Calculated properties

We ran r2SCAN+rVV10//rev-vdW-DF2 on the reaction SiCl2F* → SiCl2* + F* on Si-terminated ZrSi2(021) (axes c < a < b) (remark: not checked against measurements) and found that its reaction energy relative to isolated adsorbed species, without coadsorbate interactions is -0.14 eV.
When an interstitial C atom close to the interface between SiO2 and 4H-SiC(11-20) (6.3 Å deep in the 4H-SiC at interface 2, +2 charge state bonded to 1 C + 2 Si, -2 charge state bonded to 1 C + 3 Si) is calculated with HSE (remark: one site in one model; this method missed its lab check), the fixed-geometry +2 → +1 level above the valence-band edge of 4H-SiC is 1.46 eV, the lattice relaxation energy following the vertical +2 → +1 transition is 0.56 eV, the fixed-geometry +1 → +2 level above the valence-band edge of 4H-SiC is 0.35 eV, the lattice relaxation energy following the vertical +1 → +2 transition is 0.55 eV and the ΔQ (+2/+1) is 1.7 amu^½ Å.
When one He atom in amorphous-phase SnO2 (at one cell's bottleneck, in a ring of 4 Sn and 4 O atoms, centred 1.54 Å from the nearest atom of the undisturbed glass, closest contact He to O 1.95 Å) is calculated with r2SCAN+rVV10 (remark: a learned potential made the glass; bonds of the glass change), the site-to-site jump distance across the barrier is 3.4 Å, the Δr_max of the glass atoms (initial to final state of the jump) is 0.5 Å, the hopping barrier for that one jump from its shallower minimum, using coarser settings is 0.53 eV and the ΔE‡ for that one hop from the deeper to the shallower site (coarser settings) is 1.17 eV.
We ran PBEsol on HSE06 geometries on v(O)-Ti(Hf) in HfSiO4 (I41/amd) (charge +1, spin 1/2, about Cs symmetry, nucleus: O with 1 Si at 1.65 Å, 1 Hf at 2.19 Å and 1 Ti at 2.19 Å, 2.19 Å from the atom with the most spin) (remark: the sign means little, as η is near 1) and found that its CQ(¹⁷O) is 3.40 MHz.
When the etch step *AsH + HF(g) → F (on 1 Ga) + *AsH-H (HF splitting its H-F bond; once the site has reacted with 1 HF) on clean GaAs(110) surface (simulation box with 1.35 nm² in-plane area) is calculated with transition-state theory on r2SCAN+rVV10 (remark: not checked against measurements), the base-10 logarithm of the reaction rate in s⁻¹ per unoccupied site, starting from the gaseous reactant at 1 Torr and 250 °C is 0.5, the base-10 logarithm of the reaction rate in s⁻¹ per unoccupied site, starting from the gaseous reactant at 1 Torr and 600 °C is 1.6, the base-10 logarithm of the first-order rate constant in s⁻¹ for reaction of the adsorbed reactant at 25 °C is -7.6, the base-10 logarithm of the first-order rate constant in s⁻¹ for reaction of the adsorbed reactant at 250 °C is 1.4 and the base-10 logarithm of the first-order rate constant in s⁻¹ for reaction of the adsorbed reactant at 600 °C is 6.3.
When cleavage through a sheet of V on Rh sites in the (111) plane of Rh (Fm-3m) (4.0 V per nm² or 1 per 4 primitive cells of the plane, neutral cell, cut between atomic planes 2.19 Å apart) is calculated with r²SCAN (remark: r2SCAN probably overstates the clean faces' magnetism), the rigid decohesion energy at an opening of 0.25 Å is 0.453 J/m^2, the rigid decohesion energy at an opening of 0.45 Å is 1.124 J/m^2, the rigid decohesion energy at an opening of 0.65 Å is 1.831 J/m^2, the rigid decohesion energy at an opening of 0.9 Å is 2.619 J/m^2, the rigid decohesion energy at an opening of 1.4 Å is 3.738 J/m^2 and the rigid decohesion energy at an opening of 2.2 Å is 4.548 J/m^2.
When the reaction O-H* + GaMe3 → O-GaMe2* + CH4 (first ligand exchange) on hydroxylated anatase-phase TiO2 (001), terminal OH site density 4.7 per nm² (slab model with a 1.28 nm² lateral cell) is calculated with RPBE//r2SCAN+rVV10 (remark: r2SCAN+rVV10 missed its lab check on barriers), the forward reaction barrier from the adsorbed state is 0.54 eV, the transition state energy with respect to the isolated reactants is 0.55 eV and the energy barrier of the reverse surface reaction, from adsorbed products is 1.49 eV.
We ran HSE on Si(Al)-N(O) in corundum (Al2O3) (charge -1, spin 1/2, about C1 symmetry, nucleus: Al with 6 O at 1.84 to 1.97 Å, 3.34 Å from the atom with the most spin) (remark: this charge is never the stable one; the isotropic part lacks core polarization) and found that its isotropic component of the aluminum-27 hyperfine interaction is 21.9 MHz and its ²⁷Al dipolar hyperfine coupling b (A∥ = a_iso + 2b) is 1.29 MHz.
When the (10-10) face of SiO2 (P3121) (α-quartz structure, 17.0 Å slab, relaxed in the 1×1 cell, a corrugated cut whose sides interlock by 1.15 Å, with O outermost on both sides, on one of the slab's two faces, for the O atom 1.23 Å below the outermost atom) is calculated with r²SCAN (remark: the slab may have begun to change phase, so it may depend on the thickness; may depend on the slab's thickness), the out-of-plane displacement Δz from the bulk site (positive outward) is 0.96 Å, the in-plane displacement from the bulk position is 0.96 Å, the Bader effective charge Q is -1.63 e and the closest O-Si contact is 1.611 Å.
We ran PBEsol on rescaled r2SCAN geometries on a freestanding nanowire (growth direction [100], diameter 1.34 nm) of Ru2Al3 intermetallic (I4/mmm) (32-atom Al19Ru13 repeat unit) (remark: not checked against measurements) and found that its E − E_bulk per atom (0 K, μ of excess atoms set to that of metallic Ru) is 0.618 eV/atom and its 0 K surface excess energy per nominal area with a metallic Ru reservoir for off-stoichiometric atoms is 2.46 J/m^2.
We ran ωB97M-V//ωB97X-D3(BJ) on the gas-phase dissociation Cu(OH)(iPr-amd)⁻ (rearranged) → Cu(OH) + iPr-amd⁻ (iPr-amd: N,N'-diisopropylacetamidinato) (remark: not checked against measurements; the double hybrid and the other functionals disagree) and found that its fragmentation energy at 0 K is 3.15 eV.
When the ligand transfer F* + Hacac → acac* + HF, which hands acac to a top Ga atom (originally bonded to 5 F) on amorphous GaF3 model (periodic surface cell, 1.39 nm² in area) is calculated with ωB97M-V//r2SCAN+rVV10 (remark: not checked against measurements; one site of one small amorphous model), the reactant adsorption energy before reaction (negative means binding) is -1.56 eV and the reaction energy from the separated reactants to the separated products, in the surface's lowest form found is -1.04 eV.
When the band of the symmetric Hf-N stretch of NH bonded to two Hf and Mo (mixed with the antisymmetric Hf-O stretch of O bonded to two Hf and Mo; one mode per cell) at the reacting site after the step N-H* + MoO2Cl2 → N-MoO2Cl* + HCl on aminated monoclinic HfO2(001) with surface densities of 3.8 bridging NH2/nm² and 3.8 bridging OH/nm² (computational cell 1.1 nm² in area) is calculated with r2SCAN+rVV10 (remark: the product may have lower forms), the mean length of the bonds involved in the stretch is 2.200 Å and the Cartesian force constant of the bonded pair projected onto the bond axis is 5.4 eV/Å².
When a freestanding 0.72 nm thick membrane with (100) surface orientation, made of Ta2Si (tantalum silicide) (I4/mcm) (7-atomic-layer slab, Si termination on both surfaces, 300 K, current ∥ [001]) is calculated with PBEsol on rescaled r2SCAN geometries (remark: not checked against measurements), the ballistic electrical conductance per unit width with a rigid -0.2 eV shift of the Fermi level is 7.15 G₀/nm, the ballistic electrical conductance per unit width with a rigid -0.1 eV shift of the Fermi level is 8.29 G₀/nm, the ballistic electrical conductance per unit width with a rigid +0.1 eV shift of the Fermi level is 6.53 G₀/nm and the ballistic electrical conductance per unit width with a rigid +0.2 eV shift of the Fermi level is 5.19 G₀/nm.
When an ordered monolayer of the amine C12H27N (R-NH2 → RNH2*, R = dodecyl) on clean RuAl(110) surface (3.19 × 10¹⁴ molecules/cm², 2 per cell) is calculated with BEEF-vdW on rev-vdW-DF2 geometries (remark: this kind of calculation missed its lab check; r2SCAN+rVV10's magnetism here may be an artefact; such changes were mostly too negative), the work-function modification Δϕ due to the coating is -2.27 eV.
When the conversion of aqueous [Au(C2HO4)(H2O)3]²⁺ to [Au(C2O4)(H2O)2]⁺ and H⁺ accompanied by loss of one H2O (ligand, in any protonation state: oxalate) is calculated with r2SCAN-D4/SMD//B3LYP-D4 with no outer waters and a literature proton hydration energy (remark: the same calculation in ωB97M-V/SMD missed its lab check; the method's mean absolute error on like measurements is 4.0 log units), the acidity constant pK_a at 25 °C is -20.4.
We ran r2SCAN+rVV10 on the reaction CH2* → CH* + H* (decomposition of an adsorbed fragment; the group's H moves to a surface Ge atom that is three or more bonds from its site) bridging neighbouring atoms of two dimers in one row (Ge and Ge) on otherwise clean Si(001)-2×1, with its top layer of Ge (2.36 nm² cell) (remark: this method missed its lab check on barriers; a state with two lone dangling bonds may have a lower, spin-polarized form; the surface rearranged as it relaxed) and found that its energy barrier is 2.51 eV and its reverse activation energy is 1.02 eV.
When Ti substituting for Al at the Σ5 (310)[001] symmetric tilt grain boundary in θ-CuAl2 (1.1 solutes per nm² of boundary) is calculated with r2SCAN + Landauer transport (remark: this method missed its lab check on pure metals' clean boundaries; may include another fault beside the boundary; may not be converged), the solute-induced increase in specific grain boundary resistance is 0.143 fΩ m², the resistance-area product is 0.645 fΩ m², the mean electron reflection probability is 37.4 % and the Landauer conductance per unit area is 0.5798 ×10¹⁵ S/m².
When v(Si)-C(Si) in 3C-SiC (3C polytype, charge -1, spin 3/2, about Cs symmetry, nucleus: Si with 4 C at 1.83 to 1.94 Å, 3.51 Å from the atom with the most spin, mean of 2 alike) is calculated with HSE (remark: the isotropic part lacks core polarization), the ²⁹Si isotropic hyperfine coupling constant is 8.45 MHz and the anisotropic HF interaction constant b for ²⁹Si (defined by A∥ = a + 2b) is -0.22 MHz.
When gaseous SeH(SiMe3) (name: hydrido(trimethylsilyl)selenium) is calculated with binary-encounter-Bethe (BEB) theory on Hartree-Fock orbitals with an ωB97M-V threshold (remark: this method missed its lab check), the maximum total ionisation cross section by electron impact is 16.5 Å².
We ran r²SCAN on Ti(Zr)-N(O) in monoclinic ZrO2 (net charge +3, at the O lattice position having 3 Zr atoms 2.05 to 2.16 Å away) (remark: such values missed their lab check, which had only other elements) and found that its initial-state ΔBE(Zr 3d) vs. defect-free crystal (single atom at r = 2.9 Å from defect center) is 0.58 eV, its initial-state ΔBE(Zr 3d) vs. defect-free crystal (single atom at r = 3.0 Å from defect center) is 0.58 eV and its initial-state ΔBE(Zr 3d) vs. defect-free crystal (single atom at r = 3.3 Å from defect center) is 0.78 eV.
We ran GGA-PBEsol on the band of the Mo-F stretch of F bonded to Mo and Ru (mixed with the skeletal bend at Mo bonded to five F and three Ru; skeletal bend at Ru bonded to F and 9 Ru; the lower in wavenumber of 2 such; one mode per cell) at the reacting site after the step MoF6 → MoF5* + F* on uncovered (0001) face of ruthenium (computational cell 1.0 nm² in area) (remark: the product may have lower forms) and found that its mean length of the bonds involved in the stretch is 2.105 Å.
We ran r2SCAN+rVV10 on a top Zr atom (originally bonded to 6 F; already out on the surface, 6.4 Å from its lattice site) carrying 2 NH3 on surface-fluorinated monoclinic ZrO2(-111) (F coverage: 18.0 atoms/nm²) (1.33 nm² supercell with the surface rebuilt) (remark: the surface has many rebuilt forms, and lower ones may exist; the surface is metastable, as it has a lower form) and found that its q_Bader(Zr) is 2.79 e, its summed ligand Bader charge is 0.27 e, its outward displacement Δz of the zirconium atom is -0.30 Å, its shortest surface bond of the Zr atom is 2.17 Å and its CN of Zr to the surface (remaining bonds, excluding ligands) is 3.
When WCl5 adsorbed on fluorinated β-Ga2O3(010), with 2.9 terminal F and 8.7 bridging F per nm² (coverage 0.73 per nm², reacted: split into WCl4 (on F and Ga) and Cl (on Ga), 1 W-Cl bond opened) is calculated with RPBE-D3//r2SCAN+rVV10 (remark: not checked against measurements; the surface is metastable, as it has a lower form; other products may be lower), the E_ads for reactive adsorption from the gas phase (negative if exothermic) is -1.80 eV.
When a C atom (bonded to 3 H and N; one of 4 alike) of intact adsorbed Hf(NEtMe)4 on Si(100)-(2×1), with one OH and one H on each dimer, and every OH on the same side of the row (coverage 0.42 per nm²) is calculated with HSE06 ΔSCF on r2SCAN+rVV10 geometries (remark: its lab check passed, but had no case like this; the surface is metastable, as it has a lower form; at best metastable, as a reacted form is lower), the binding energy Eb of the carbon 1s level with respect to the vacuum level of the surface without adsorbates (calibrated to one measured line) is 289.80 eV.
We ran PBE0-D3(BJ)/SMD//B3LYP-D4 on the breaking of the Ge-O bond in a cluster model of GeO2, Ge(OGeH3)2(OH)-OGeH3, on reaction with HF in the aqueous phase (3 additional explicit water molecules, 1 M etchant, associative mechanism) (remark: this method missed its lab check; the change with temperature is unreliable) and found that its log10 of the pseudo-first-order Eyring rate constant per bond in s⁻¹ at 80 °C and 1 mol/L etchant is 4.3.
We ran r²SCAN on an ordered alloy with Al on 1 of 8 Ga sites in GaN (P63mc) (wurtzite structure, neutral Ga7AlN8 cell of symmetry P3m1, in tension along [0001], other stresses relaxed) and found that its lateral strain normal to both the tensile axis and [2-1-10] at 1% elongation is -0.2 %, its lateral strain normal to both the tensile axis and [2-1-10] at 2.5% elongation is -0.4 %, its lateral strain normal to both the tensile axis and [2-1-10] at 5% elongation is -0.8 %, its lateral strain normal to both the tensile axis and [2-1-10] at 7.5% elongation is -1.0 %, its lateral strain normal to both the tensile axis and [2-1-10] at 10% elongation is -1.2 % and its lateral strain normal to both the tensile axis and [2-1-10] at 12.5% elongation is -1.3 %.
When the reaction Zn-O + NH3 → Zn-NH2 + H-O of one molecule with one Zn-O bond in amorphous-phase ZnSnO3 (one site chosen for a low-lying TS, bond length 1.92 Å, attacked Zn neighbors: 4 O, leaving O neighbors: 2 Zn + 1 Sn, angles to the bond: 123°, 125°) is calculated with r2SCAN+rVV10 (remark: this method missed its lab check on reaction energies; a learned potential made the glass; other bonds change too; the search is unsure in glasses with a metal; the attacked bond doesn't fully break), the ΔE_rxn (vs. free molecule + empty glass, negative = favourable) is 0.73 eV.
When Hf on Al's site in wurtzite AlN (P63mc) (net spin 0 μB at charge +1 and 1 μB at charge 0) is calculated with r2SCAN + one-dimensional multiphonon theory with HSE06 coupling (remark: such values missed their lab check badly, and real capture can be far faster), the direct non-radiative multiphonon capture cross-section for electrons at 300 K, defect initially in charge state +1 is 3.9e-14 cm².
When an O atom (neighbours Zn at 1.96 Å (which has 5 O), In at 2.09 Å (5 O), In at 2.14 Å (5 O), In at 2.40 Å (6 O)) in non-crystalline In–Ga–Zn oxide with [In]:[Ga]:[Zn] = 5:1:6 (defect-free, quenched sample 7, rearranged to a lower-energy structure, broadened by 1 eV, energy axis aligned to the experimental ZnO peak) is calculated with r2SCAN with a full core hole (remark: such values missed their lab check; a learned potential made the glass), the O K-edge onset energy (σ = 0.25 Mb) is 531.29 eV, the O K-edge XAS intensity-weighted average energy (IWAE, 528–548 eV) is 538.59 eV, the X-ray absorption peak energy Ep (O K edge, 1st of 5 peaks) is 532.9 eV, the position of the 2nd of 5 oxygen K-edge absorption peaks is 538.1 eV, the O K-edge absorption peak energy (3rd of 5 peaks) is 540.5 eV and the O K-edge NEXAFS peak position (4th of 5) is 543.9 eV.
We ran HSE06 ΔSCF on r2SCAN geometries on the O atom (of those within 4 Å) whose 1s level changes most at an O vacancy holding one H (charge -1; with two electrons trapped on metals) in In2O3 with an amorphous structure (remark: not checked against measurements; a learned potential made the glass; without the cell's charged background, about 0.2 eV higher per unit of positive charge; most sites may ionize in a larger cell; some sites aren't minima in HSE06; some sites include a lasting rearrangement of the glass; most sites are probably less stable than at charge +1) and found that its avg. ΔBE(O 1s) (9 sites, vs. mean O BE of the defect-free film) is -0.40 eV, its lowest O 1s core-level shift among 9 sites, relative to the mean O 1s binding energy of the defect-free film is -1.25 eV, its O 1s chemical shift with respect to the average O 1s binding energy in the defect-free film, highest of 9 sites is 0.43 eV, its mean O 1s core-level binding-energy shift over the 5 sites bonded to 3 In (relative to the O mean in the defect-free film) is -0.60 eV and its mean O 1s core-level binding-energy shift over the 4 sites bonded to 4 In (relative to the O mean in the defect-free film) is -0.15 eV.
We ran rev-vdW-DF2 on an ordered monolayer of the carboxylic acid C13H10O2 (R-COOH → RCOO* + ½ H2, R = biphenyl-4-yl) on clean NiAl(110) surface (3.46 × 10¹⁴ molecules/cm², 2 per cell) (remark: this kind of calculation missed its lab check) and found that its z_max(molecules) − z_max(uncoated surface), excluding H atoms is 10.1 Å.